Computed values

With DFT (PBEsol), we obtain for HgSrC₂O₆ [R3̄] a K0 of 77 GPa.